Calculated properties

- Sc3SbTe3 (Pm-3m), (210) surface: r2SCAN+rVV10 surface formation energy 0.7 J m⁻²
- Zn<sub>2</sub>InGaO<sub>5</sub> (P6<sub>3</sub>/mmc): r2SCAN V/N 12 Å³ per atom
- BaZn<sub>2</sub>Sn<sub>2</sub> (P4/nmm): r2SCAN hyperbolic window width ΔE 0.31 eV, C* 3, lightness in CIE L*a*b* colour space 79, CIELAB red–green component -2, CIELAB yellow-blue coordinate b* -3, plasma energy (minimum over polarisation directions) 1.90 eV
- calcium ferrite-type CaAl<sub>2</sub>O<sub>4</sub> (Pnma): r2SCAN E<sub>f</sub> -3.3 eV atom⁻¹; vs expt.: CaAl2O4 (P21/c): formation enthalpy -3.4444 eV/atom (298.15 K)
- Mo<sub>6</sub>Fe<sub>11</sub>C<sub>5</sub> (C2/m), (31-1)-oriented surface: r2SCAN surface formation energy 2.7 J m⁻²
- AlB2-type ScB<sub>2</sub> (P6/mmm): Meep, on r2SCAN wire grid polarizer contrast ratio at 365 nm 23.7 dB, TM transmittance of the wire-grid polarizer at 365 nm 66 %
- arsenopyrite-type RuSbTe: r2SCAN+rVV10 magnetization M 0.0 μ_B/atom
- YBi<sub>3</sub>S<sub>6</sub> (P2<sub>1</sub>/m): Boltzmann equation in r2SCAN+rVV10 relative coherence contribution to the lattice thermal conductivity at 300 K (BTE, r2SCAN) 15.71 %, highest-to-lowest directional ratio of lattice thermal conductivity κ<sub>l</sub> at 300 K obtained by solving the BTE with r2SCAN force constants 3.25, 300 K lattice thermal conductivity (LTC) in the lowest-κ direction from r2SCAN Boltzmann transport calculations 0.85 W m⁻¹ K⁻¹, mean ratio of phonon line width to phonon frequency at 300 K (DFT-BTE, r2SCAN) 3.14 %, directionally averaged lattice thermal conductivity κ<sub>L</sub> at 300 K from the r2SCAN phonon BTE 1.61 W m⁻¹ K⁻¹